Calculated properties

Formula & Case & Functional & Remark & W 4f7/2 binding energy (referenced to the Fermi level, calibrated to one measured line) [eV] & E$_{B}$(W 4f7/2) − E$_{B}$(substrate W 4f7/2) [eV] \\
\hline
bare W(110) slab & surface W atom (bonded to 10 W, and to O of the adsorbate; level with the adsorbate-free surface's top heavy atom; one of 2 alike) beside intact adsorbed acetone, surface concentration Γ = 0.88 nm⁻² & RPBE ΔSCF on r²SCAN+rVV10 geometries & its lab check passed, but had no case like this & 31.34 & -0.05 \\